{"compound": "potassium indium chloride KInCl3", "space_group": "#146", "method": "PET-MAD-S 1.6+D3(BJ) (machine-learned potential)", "lowest optical phonon frequency at Γ (imaginary shown as negative) [cm^-1]": 49.26}
{"compound": "vanadium tungsten carbide V3WC4", "space_group": "#123", "method": "DFT-PBEsol", "remark": "doubtful", "elastic Debye temperature θD [K]": 804.6}
{"compound": "lithium potassium lead chloride LiKPb2Cl6", "space_group": "#146", "method": "DFT-HSE06", "onset energy of strong light absorption (abs. coeff. 10/μm) [eV]": 4.617, "optical reflectance for 589 nm light [%]": 11.14, "index of refraction n for 589 nm light": 2.002, "optical extinction coefficient at a wavelength of 589 nm": 0.000, "index of refraction n for 193 nm light": 2.066, "optical extinction coefficient at a wavelength of 193 nm": 1.463}
{"compound": "intermetallic CrNi3", "space_group": "#194", "method": "DFT-PBEsol", "remark": "not the ground state", "D(E) averaged from about 0.2 eV below to about 0.2 eV above EF [states/eV per atom]": 1.267, "spin polarisation near the Fermi level [%]": 69.60, "largest local spin magnetic moment μ_spin [μ_B]": 1.690}